First-principles data

According to the Bethe-Salpeter equation (on r²SCAN's bands), orthorhombic CsZnI3 (space group Cmc21, orthorhombic) (gap: G0W0) has a lowest singlet exciton binding energy from the Bethe–Salpeter equation of 0.568 eV, an energy separation from S1 to the first bright excitonic state of 8 meV, an energy of the first non-dark singlet exciton relative to the lowest singlet of 8 meV, a total oscillator strength density of the lowest-lying bright exciton of 1.03 per nm³, an oscillator strength of the first bright exciton along its strongest polarization direction of 3.1 per nm³ and an energy of the lowest singlet exciton relative to the lowest triplet of 255.2 meV.

According to the Bethe-Salpeter equation (on r²SCAN's bands), Nd2InNbO7 (space group Imma) has a lowest singlet exciton binding energy from the Bethe–Salpeter equation of 0.642 eV, an energy of the lowest singlet exciton relative to the lowest triplet of 81.1 meV, an energy of the first non-dark singlet exciton relative to the lowest singlet of 66 meV and an energy separation from S1 to the first bright excitonic state of 93 meV.

According to the Bethe-Salpeter equation (on r²SCAN's bands), monoclinic Pb2WO5 (space group P21/c, monoclinic) (gap: HSE06) has a lowest singlet exciton binding energy from the Bethe–Salpeter equation of 0.518 eV and an energy of the first non-dark singlet exciton relative to the lowest singlet of 15 meV.

According to the Bethe-Salpeter equation (on r²SCAN's bands), Mg2GeSiN4 (space group Pc) (gap: HSE06) has a lowest singlet exciton binding energy from the Bethe–Salpeter equation of 0.204 eV, an energy separation from S1 to the first bright excitonic state of 0.000 meV, an energy of the first non-dark singlet exciton relative to the lowest singlet of 0.000 meV, a total oscillator strength density of the lowest-lying bright exciton of 0.57 per nm³ and an oscillator strength of the first bright exciton along its strongest polarization direction of 1.7 per nm³.